compound & space group & case & measured & method & remark & result \\
\hline
NiCo3Al4 & P4/mmm & - & - & PET-OMat-S (machine-learned potential) & - & atomic volume 11.7 Å3/atom \\
Cs2SeS2 & Cmc21 & - & - & M06-2X & - & calculated energy gap 4.42 eV \\
Ag$_5$Cd$_2$ & P-1 & - & - & PET-MAD-S 1.6 (machine-learned potential) & - & lowest Γ-point phonon frequency excluding acoustic modes (imaginary reported as negative) 71.38 cm-1 \\
CuFe$_3$Ni$_7$Pt & Pmmm & - & - & GGA-PBEsol & - & enthalpy of formation -0.07 eV per atom \\
ScTiP2 & R-3m & on the lattice of ScHfP2 & - & MACE-MPA-0 (machine-learned potential) & - & bulk modulus K 71 GPa \\
PdPtV$_6$ & Pm-3 & - & - & LDA & - & electronic density of states near the Fermi level (within about 0.2 eV) 1.523 states/eV per atom \\
TiCl3 & - & sheet, +4% uniaxial strain along a shortest lattice vector, other dimensions held & - & r²SCAN & - & EA 5.21 eV \\
Mo$_2$O$_8$TaV & P3m1 & - & - & rev-vdW-DF2 & - & enthalpy of formation -2.19 eV per atom \\
Ba$_2$CaMoO$_6$ & I4/m & - & - & HSE06 & doubtful: it includes the strain energy of another functional's geometry & enthalpy of formation -2.72 eV per atom \\
Mn$_2$O$_3$ & R-3 & -1% (0001) biaxial strain & - & r²SCAN & - & lowest Γ-point phonon frequency excluding acoustic modes (imaginary reported as negative) -69.69 cm-1 \\
rock salt NV & - & at 12 GPa & NV (NaCl type, Fm-3m) at ambient pressure: band gap 0 eV (a metal, no gap) & r²SCAN & - & calculated energy gap 0.00 eV \\
HfMn$_2$Ta & P4/mmm & - & - & GGA-PBEsol & - & electronic density of states near the Fermi level (within about 0.4 eV) 0.864 states/eV per atom; degree of spin polarisation around E$_F$ -16.42 %; largest atomic spin magnetic moment 0.262 Bohr magnetons \\
Ba$_2$FeS$_6$Sr & I4/m & - & - & GGA-PBEsol & - & total magnetic moment per atom 0.38 μB per atom \\
B$_6$Co$_{21}$Mn$_2$ & Fm-3m & (001) biaxial strain, ε$_∥$ = +1.5%, ε$_⊥$ = 0 & - & GGA-PBEsol & - & mean nearest-neighbour distance 2.098 angstrom; shortest Mn nearest-neighbour distance 2.349 angstrom; longest Mn bond length in the first coordination shell 2.349 angstrom \\
CGeSi$_4$Sn$_2$ & Pm & at 1.5 GPa & - & HSE06 & - & calculated energy gap 0.00 eV \\
Ba$_2$FeNbO$_6$ & P4/mmm & initial symmetry P4/mmm & - & r²SCAN & - & enthalpy of formation -2.86 eV per atom \\